DFT results

With PBEsol on HSE06 geometries, we obtain for Sb_N in AlN (charge +2, spin 1, about Cs symmetry, nucleus: Al with 4 N at 1.84 to 1.95 Å and 1 Al at 2.58 Å, 4.68 Å from the atom with the most spin, mean of 2 alike) (remark: the isotropic part lacks core polarization) a ²⁷Al Fermi contact coupling A_iso of 6.83 MHz and a ²⁷Al dipolar hyperfine coupling b (A_∥ = a_iso + 2b) of 1.36 MHz.